{"compound": "Ca2Ba3Ge2N6", "space_group": "C2/c, monoclinic", "method": "r2SCAN", "magnitude of the Ge quadrupole coupling constant [MHz]": 36.4, "Ge NQR frequency ν_NQR (highest line) [MHz]": 5.89}